DFT-PBEsol predicts that SrCaAuN [Cmcm] (remark: without LO-TO splitting) has a highest optical phonon frequency at Γ of 413 cm⁻¹. r2SCAN+D3(BJ) predicts that a neutral copper vacancy (Vac_Cu) in YV4Cu3O12 [Im-3] (40-atom supercell, referenced to the pure elements) (remark: doubtful: it includes the strain energy of another functional's geometry) has a defect formation enthalpy ΔH_f of 0.44 eV. SevenNet-l3i5 (machine-learned potential) predicts that a neutral antimony vacancy (V_Sb) in Mg2ScSbO6 [R3] (40-atom supercell, referenced to the pure elements) has a defect formation enthalpy ΔH_f of 12.05 eV. hybrid DFT (HSE06) gives ruthenium replacing iridium (Ru_Ir) in Ba3Ir4Ge4 [I-42m] (1 out of 12) a substitutional energy of 0.61 eV. r2SCAN+SOC gives gallium replacing zinc (Ga_Zn) in MgHfZn2 [Fm-3m] (1 out of 16) a substitutional energy of -0.03 eV. DFT (r2SCAN) predicts that the (010) face of Cs2NH5 [Cm] (10.9 Å thick film) has an electron affinity (EA) of 0.41 eV. DFT (r2SCAN) predicts that LiSrP [P-6m2] has a calculated widest gap in the density of states around E_F of 1.165 eV and a calculated HOMO-LUMO gap of 1.165 eV. MS2 gives Y2Sc3In2N7 [I4mm] (remark: doubtful: it includes the strain energy of another functional's geometry) an E_f of -1.32 eV atom⁻¹.